beta-Si3N4, oxygen–magnesium defect pair (ON–MgSi), charge 0, spin 1/2, on the N site with 3 Si at a mean 1.74 Å, about C1 symmetry, nucleus: N with 3 Si at 1.74 to 1.76 Å, 2.79 Å from the atom with the most spin; DD-PBE0 on HSE06 geometries; isotropic part of the nitrogen-14 hyperfine tensor 6.92 MHz; nitrogen-14 anisotropic hyperfine parameter (A∥ − a)/2 4.54 MHz; e²Qq/h (¹⁴N) -1.57 MHz; local spin population from Voronoi analysis 0.078 electrons